Calculated properties

Crystal & Case & Functional & Remark & E$_{seg}$ vs. interstitial solute in bulk Ru (E$_{seg}$ < 0: segregation favored) [eV] \\
\hline
O at the Σ13 symmetric tilt grain boundary of hcp Ru with boundary plane (31$\bar{4}$0) and tilt axis [0001] & minimum-energy interstitial configuration, one solute per 0.83 nm² & DFT (r2SCAN) & this method missed its lab check & -1.84 \\